| crystal | system | theory | remark | result |
|---|---|---|---|---|
| an isolated pair of neutral Si and Os atoms | lowest electronic state found, relative to the separate atoms | scalar-relativistic Hartree-Fock | not checked against measurements; lacks spin-orbit coupling, which matters here | interaction energy ΔE<sub>int</sub> at 0.9 Å 191.2 eV; interaction energy ΔE<sub>int</sub> at 1 Å 120.5 eV; interaction energy ΔE<sub>int</sub> at 1.1 Å 76.54 eV; interaction energy ΔE<sub>int</sub> at 1.2 Å 49.19 eV; interaction energy ΔE<sub>int</sub> at 1.3 Å 31.55 eV; interaction energy ΔE<sub>int</sub> at 1.4 Å 19.66 eV |
| an isolated pair of neutral N and Ag atoms | lowest electronic state found, relative to the separate atoms | scalar-relativistic ωB97M-V | not checked against measurements | interaction energy ΔE<sub>int</sub> at 0.15 Å 10780.8 eV; interaction energy ΔE<sub>int</sub> at 0.2 Å 6308.3 eV; interaction energy ΔE<sub>int</sub> at 0.25 Å 3938.0 eV; interaction energy ΔE<sub>int</sub> at 0.3 Å 2571.2 eV; interaction energy ΔE<sub>int</sub> at 0.35 Å 1755.5 eV; interaction energy ΔE<sub>int</sub> at 0.4 Å 1249.1 eV |
| free pair of neutral sulfur and ruthenium atoms | state: lowest found, energy reference: free atoms | scalar-relativistic PBE0 | not checked against measurements | interaction energy ΔE<sub>int</sub> at 2 Å -3.947 eV |
| free pair of neutral iodine and tungsten atoms | state: lowest found, energy reference: free atoms | scalar-relativistic r2SCAN | not checked against measurements | interaction energy ΔE<sub>int</sub> at 0.9 Å 483.9 eV; interaction energy ΔE<sub>int</sub> at 1 Å 310.5 eV; interaction energy ΔE<sub>int</sub> at 1.1 Å 202.7 eV |
| an isolated pair of neutral Al and La atoms | lowest electronic state found, relative to the separate atoms | scalar-relativistic PBE0 | not checked against measurements | interaction energy ΔE<sub>int</sub> at 0.25 Å 7720.9 eV; interaction energy ΔE<sub>int</sub> at 0.3 Å 5134.2 eV; interaction energy ΔE<sub>int</sub> at 0.35 Å 3509.2 eV; interaction energy ΔE<sub>int</sub> at 0.4 Å 2450.8 eV; interaction energy ΔE<sub>int</sub> at 0.45 Å 1767.1 eV; interaction energy ΔE<sub>int</sub> at 0.5 Å 1316.1 eV |
| free pair of neutral silicon and cesium atoms | state: lowest found, energy reference: free atoms | scalar-relativistic PBE0 | not checked against measurements | interaction energy ΔE<sub>int</sub> at 0.6 Å 842.0 eV; interaction energy ΔE<sub>int</sub> at 0.7 Å 513.5 eV; interaction energy ΔE<sub>int</sub> at 0.8 Å 324.2 eV; interaction energy ΔE<sub>int</sub> at 0.9 Å 216.0 eV; interaction energy ΔE<sub>int</sub> at 1 Å 150.0 eV; interaction energy ΔE<sub>int</sub> at 1.1 Å 106.4 eV |
| free pair of neutral selenium and antimony atoms | state: lowest found, energy reference: free atoms | scalar-relativistic PBE0 | not checked against measurements | interaction energy ΔE<sub>int</sub> at 0.3 Å 10311.6 eV; interaction energy ΔE<sub>int</sub> at 0.35 Å 6995.1 eV; interaction energy ΔE<sub>int</sub> at 0.4 Å 4936.7 eV; interaction energy ΔE<sub>int</sub> at 0.45 Å 3473.2 eV; interaction energy ΔE<sub>int</sub> at 0.5 Å 2509.6 eV; interaction energy ΔE<sub>int</sub> at 0.6 Å 1419.4 eV |
| free pair of neutral ruthenium and lutetium atoms | state: lowest found, energy reference: free atoms | scalar-relativistic ωB97M-V | not checked against measurements | interaction energy ΔE<sub>int</sub> at 1.4 Å 23.90 eV; interaction energy ΔE<sub>int</sub> at 1.5 Å 12.55 eV; interaction energy ΔE<sub>int</sub> at 1.6 Å 5.683 eV; interaction energy ΔE<sub>int</sub> at 1.8 Å -0.462 eV; interaction energy ΔE<sub>int</sub> at 2 Å -2.771 eV |
| free pair of neutral chromium and lanthanum atoms | state: lowest found, energy reference: free atoms | scalar-relativistic LDA | not checked against measurements | interaction energy ΔE<sub>int</sub> at 0.3 Å 8361.6 eV; interaction energy ΔE<sub>int</sub> at 0.35 Å 5638.9 eV; interaction energy ΔE<sub>int</sub> at 0.4 Å 3957.7 eV; interaction energy ΔE<sub>int</sub> at 0.45 Å 2827.3 eV; interaction energy ΔE<sub>int</sub> at 0.5 Å 2019.6 eV; interaction energy ΔE<sub>int</sub> at 0.6 Å 1080.7 eV |
| free pair of neutral neon and vanadium atoms | state: lowest found, energy reference: free atoms | scalar-relativistic LDA | not checked against measurements | interaction energy ΔE<sub>int</sub> at 2.6 Å -0.037 eV |
| free pair of neutral thallium and bismuth atoms | state: lowest found, energy reference: free atoms | scalar-relativistic LDA | not checked against measurements | interaction energy ΔE<sub>int</sub> at 0.45 Å 8580.3 eV; interaction energy ΔE<sub>int</sub> at 0.5 Å 6024.6 eV; interaction energy ΔE<sub>int</sub> at 0.6 Å 3235.3 eV; interaction energy ΔE<sub>int</sub> at 0.7 Å 1866.0 eV; interaction energy ΔE<sub>int</sub> at 0.8 Å 1117.0 eV; interaction energy ΔE<sub>int</sub> at 0.9 Å 690.8 eV |
| free pair of neutral yttrium and niobium atoms | state: lowest found, energy reference: free atoms | scalar-relativistic LDA | not checked against measurements; the basis may hold a barely bound electron too tightly | interaction energy ΔE<sub>int</sub> at 0.35 Å 6569.9 eV |
| free pair of neutral rubidium and barium atoms | state: lowest found, energy reference: free atoms | scalar-relativistic MP2 | not checked against measurements | interaction energy ΔE<sub>int</sub> at 1 Å 274.1 eV; interaction energy ΔE<sub>int</sub> at 1.1 Å 192.4 eV; interaction energy ΔE<sub>int</sub> at 1.2 Å 137.1 eV; interaction energy ΔE<sub>int</sub> at 1.3 Å 98.20 eV; interaction energy ΔE<sub>int</sub> at 1.4 Å 71.04 eV; interaction energy ΔE<sub>int</sub> at 1.5 Å 51.81 eV |
| free pair of neutral magnesium and iodine atoms | state: lowest found, energy reference: free atoms | scalar-relativistic ωB97M-V | not checked against measurements | interaction energy ΔE<sub>int</sub> at 0.5 Å 1215.9 eV; interaction energy ΔE<sub>int</sub> at 0.6 Å 718.3 eV; interaction energy ΔE<sub>int</sub> at 0.7 Å 447.4 eV; interaction energy ΔE<sub>int</sub> at 0.8 Å 277.0 eV; interaction energy ΔE<sub>int</sub> at 0.9 Å 173.8 eV; interaction energy ΔE<sub>int</sub> at 1 Å 112.6 eV |
| an isolated pair of neutral S and Ar atoms | lowest electronic state found, relative to the separate atoms | scalar-relativistic LDA | not checked against measurements | interaction energy ΔE<sub>int</sub> at 0.15 Å 10208.0 eV; interaction energy ΔE<sub>int</sub> at 0.2 Å 5860.6 eV; interaction energy ΔE<sub>int</sub> at 0.25 Å 3704.0 eV; interaction energy ΔE<sub>int</sub> at 0.3 Å 2546.0 eV; interaction energy ΔE<sub>int</sub> at 0.35 Å 1807.8 eV; interaction energy ΔE<sub>int</sub> at 0.4 Å 1280.5 eV |
| an isolated pair of neutral S and Cl atoms | lowest electronic state found, relative to the separate atoms | scalar-relativistic PBE0 | not checked against measurements | interaction energy ΔE<sub>int</sub> at 1.6 Å -0.228 eV; interaction energy ΔE<sub>int</sub> at 1.8 Å -2.652 eV |
| an isolated pair of neutral Xe and Pt atoms | lowest electronic state found, relative to the separate atoms | scalar-relativistic r2SCAN | not checked against measurements | interaction energy ΔE<sub>int</sub> at 0.4 Å 8905.3 eV; interaction energy ΔE<sub>int</sub> at 0.45 Å 6214.8 eV; interaction energy ΔE<sub>int</sub> at 0.5 Å 4494.5 eV; interaction energy ΔE<sub>int</sub> at 0.6 Å 2513.0 eV; interaction energy ΔE<sub>int</sub> at 0.7 Å 1454.1 eV; interaction energy ΔE<sub>int</sub> at 0.8 Å 872.3 eV |
| free pair of neutral neon and yttrium atoms | state: lowest found, energy reference: free atoms | scalar-relativistic ωB97M-V | not checked against measurements | interaction energy ΔE<sub>int</sub> at 0.5 Å 818.5 eV; interaction energy ΔE<sub>int</sub> at 0.6 Å 472.5 eV; interaction energy ΔE<sub>int</sub> at 0.7 Å 273.7 eV; interaction energy ΔE<sub>int</sub> at 0.8 Å 164.2 eV; interaction energy ΔE<sub>int</sub> at 0.9 Å 103.6 eV; interaction energy ΔE<sub>int</sub> at 1 Å 68.01 eV |
| an isolated pair of neutral B and Mg atoms | lowest electronic state found, relative to the separate atoms | scalar-relativistic MP2 | not checked against measurements | interaction energy ΔE<sub>int</sub> at 0.7 Å 69.92 eV; interaction energy ΔE<sub>int</sub> at 0.8 Å 45.89 eV; interaction energy ΔE<sub>int</sub> at 0.9 Å 31.86 eV; interaction energy ΔE<sub>int</sub> at 1 Å 22.99 eV; interaction energy ΔE<sub>int</sub> at 1.1 Å 16.85 eV; interaction energy ΔE<sub>int</sub> at 1.2 Å 12.25 eV |
| free pair of neutral fluorine and scandium atoms | state: lowest found, energy reference: free atoms | scalar-relativistic LDA | not checked against measurements | interaction energy ΔE<sub>int</sub> at 1.5 Å -6.038 eV |
| an isolated pair of neutral O and Ti atoms | lowest electronic state found, relative to the separate atoms | scalar-relativistic r2SCAN | not checked against measurements | interaction energy ΔE<sub>int</sub> at 0.125 Å 8871.9 eV; interaction energy ΔE<sub>int</sub> at 0.15 Å 6498.7 eV; interaction energy ΔE<sub>int</sub> at 0.2 Å 3766.3 eV; interaction energy ΔE<sub>int</sub> at 0.25 Å 2343.2 eV; interaction energy ΔE<sub>int</sub> at 0.3 Å 1550.3 eV; interaction energy ΔE<sub>int</sub> at 0.35 Å 1082.6 eV |
| free pair of neutral germanium and rhenium atoms | state: lowest found, energy reference: free atoms | scalar-relativistic ωB97M-V | not checked against measurements | interaction energy ΔE<sub>int</sub> at 0.35 Å 8288.0 eV; interaction energy ΔE<sub>int</sub> at 0.4 Å 5628.0 eV; interaction energy ΔE<sub>int</sub> at 0.45 Å 3957.5 eV; interaction energy ΔE<sub>int</sub> at 0.5 Å 2845.6 eV; interaction energy ΔE<sub>int</sub> at 0.6 Å 1495.2 eV; interaction energy ΔE<sub>int</sub> at 0.7 Å 818.9 eV |
| Li–Li pair (neutral atoms, isolated) | state: lowest found, energy reference: free atoms | scalar-relativistic MP2 | not checked against measurements | interaction energy ΔE<sub>int</sub> at 2.2 Å -0.452 eV |
| free pair of neutral strontium and barium atoms | state: lowest found, energy reference: free atoms | scalar-relativistic LDA | not checked against measurements | interaction energy ΔE<sub>int</sub> at 1.4 Å 65.66 eV; interaction energy ΔE<sub>int</sub> at 1.5 Å 46.65 eV; interaction energy ΔE<sub>int</sub> at 1.6 Å 33.59 eV; interaction energy ΔE<sub>int</sub> at 1.8 Å 17.37 eV; interaction energy ΔE<sub>int</sub> at 2 Å 8.950 eV; interaction energy ΔE<sub>int</sub> at 2.2 Å 4.658 eV |